Crystal	System	Functional	Remark	O 1s core-level shift (CLS) from the mean O binding energy in the pristine film [eV]
amorphous InGaZnO₄ with a low mass density of 5.24 g cm⁻³	O atom (neighbours Zn at 1.85 Å (which has 3 O), Ga at 1.90 Å (5 O), Ga at 1.95 Å (4 O); 3.53 Å from the defect) at an O vacancy (charge 0; the missing O was bonded to 1 In, 1 Ga and 1 Zn; nearest metals Ga at 1.5 Å, In at 1.9 Å, Zn at 3.0 Å, Zn at 3.4 Å and Zn at 3.7 Å)	HSE06 ΔSCF on r2SCAN geometries	not checked against measurements; a learned potential made the glass	0.57